Computed values

Task: estimate the PBE+U result for KV4O9 (space group No. 31).
Answer: atomic volume 12.6 Å^3/atom

Q: What does DFT-r2SCAN give for ordered PbSe0.5Te0.5 (space group No. 10) (P4/mmm order)?
A: The atomic volume is 32.4 Å^3/atom.